formula; space group; functional; remark; result
HfZr2Ru3Co3Al3; Imm2; DFT (r2SCAN); -; "arithmetic mean of the Voigt and Reuss shear moduli 111.4 GPa; Hill Young's modulus E_H 281.1 GPa; ΔE_mix vs. F-43m HfRuCoAl and F-43m ZrRuCoAl 0.278 meV per atom; Poisson's ratio (Voigt–Reuss–Hill average) 0.261; longitudinal wave speed c_L in a polycrystal 6.249 km/s; transverse wave speed c_T in a polycrystalline solid 3.552 km/s"
Sc8BiSbTe6; Fmm2; PET-OMat-S (machine-learned potential); -; "arithmetic mean of the Voigt and Reuss shear moduli 33.33 GPa; Hill Young's modulus E_H 84.88 GPa; largest normal-mode wavenumber at the simulation cell's Brillouin-zone center 232.3 cm⁻¹; ΔE_mix vs. Pmm2 Sc4SbTe3 and Pmm2 Sc4BiTe3 -0.398 meV per atom; Poisson's ratio (Voigt–Reuss–Hill average) 0.273; longitudinal wave speed c_L in a polycrystal 4.311 km/s"
Co2Pt3; Fmmm; PET-OMat-S (machine-learned potential); -; "arithmetic mean of the Voigt and Reuss shear moduli 90.91 GPa; Hill Young's modulus E_H 233.6 GPa; Poisson's ratio (Voigt–Reuss–Hill average) 0.285; longitudinal wave speed c_L in a polycrystal 4.239 km/s; transverse wave speed c_T in a polycrystalline solid 2.326 km/s; elastic-constant Debye temperature T_D 321.1 K"
NbSe2IBr; P-1; MACE-MPA-0+D3(BJ) (machine-learned potential); -; "arithmetic mean of the Voigt and Reuss shear moduli 17.73 GPa; Hill Young's modulus E_H 45.44 GPa; Poisson's ratio (Voigt–Reuss–Hill average) 0.281"
RbLiH2Br4; I222; PET-MAD-S 1.6 (machine-learned potential); -; "arithmetic mean of the Voigt and Reuss shear moduli 6.09 GPa; Hill Young's modulus E_H 15.68 GPa; largest normal-mode wavenumber at the simulation cell's Brillouin-zone center 834.1 cm⁻¹; Poisson's ratio (Voigt–Reuss–Hill average) 0.287; longitudinal wave speed c_L in a polycrystal 2.546 km/s; transverse wave speed c_T in a polycrystalline solid 1.392 km/s"
La2H4BrCl; P2/m; PET-MAD-S 1.6+D3(BJ) (machine-learned potential); -; "arithmetic mean of the Voigt and Reuss shear moduli 20.53 GPa; Hill Young's modulus E_H 50.82 GPa; largest normal-mode wavenumber at the simulation cell's Brillouin-zone center 1175 cm⁻¹; ΔE_mix vs. R-3m LaH2Br and R-3m LaH2Cl 0.241 meV per atom; Poisson's ratio (Voigt–Reuss–Hill average) 0.238"
TaV8Mo; C2/m; MACE-MPA-0 (machine-learned potential); -; "arithmetic mean of the Voigt and Reuss shear moduli 38.88 GPa; Hill Young's modulus E_H 109.0 GPa; largest normal-mode wavenumber at the simulation cell's Brillouin-zone center 239.5 cm⁻¹; ΔE_mix vs. C2/m V9Mo and C2/m Ta9Mo 22.84 meV per atom; Poisson's ratio (Voigt–Reuss–Hill average) 0.402; longitudinal wave speed c_L in a polycrystal 5.442 km/s"
LaRuNiAs2; P4/nmm; PET-OMat-S (machine-learned potential); -; "arithmetic mean of the Voigt and Reuss shear moduli 65.04 GPa; Hill Young's modulus E_H 166.8 GPa; elastic tensor component C11 209.7 GPa; elastic tensor component C12 92.60 GPa; elastic tensor component C13 86.95 GPa; elastic tensor component C33 196.2 GPa"
MnCu5Ge2; Amm2; SevenNet-0 (machine-learned potential); not the ground state; "arithmetic mean of the Voigt and Reuss shear moduli 11.45 GPa; Hill Young's modulus E_H 33.14 GPa; largest normal-mode wavenumber at the simulation cell's Brillouin-zone center 230.3 cm⁻¹; ΔE_mix vs. P63/mmc Mn3Ge and P63/mmc Cu3Ge 28.07 meV per atom; Poisson's ratio (Voigt–Reuss–Hill average) 0.447; longitudinal wave speed c_L in a polycrystal 3.789 km/s"
WO3; P4/nmm; DFT-PBEsol; -; "arithmetic mean of the Voigt and Reuss shear moduli 99.97 GPa; Hill Young's modulus E_H 254.6 GPa; elastic tensor component C11 351.4 GPa; elastic tensor component C12 207.5 GPa; elastic tensor component C13 100.1 GPa; elastic tensor component C33 239.7 GPa"
NiPt3Cu12; Im-3m; EAM (force field); -; "arithmetic mean of the Voigt and Reuss shear moduli 56.92 GPa; Hill Young's modulus E_H 152.4 GPa; largest normal-mode wavenumber at the simulation cell's Brillouin-zone center 281.7 cm⁻¹; ΔE_mix vs. Pm-3m PtCu3 and Pm-3m NiCu3 2.515 meV per atom; Poisson's ratio (Voigt–Reuss–Hill average) 0.339; longitudinal wave speed c_L in a polycrystal 4.319 km/s"
CaIrAl6; P4/mmm; SevenNet-0 (machine-learned potential); -; "arithmetic mean of the Voigt and Reuss shear moduli 21.22 GPa; Hill Young's modulus E_H 58.69 GPa; elastic tensor component C11 122.6 GPa; elastic tensor component C12 54.44 GPa; elastic tensor component C13 71.25 GPa; elastic tensor component C33 115.0 GPa"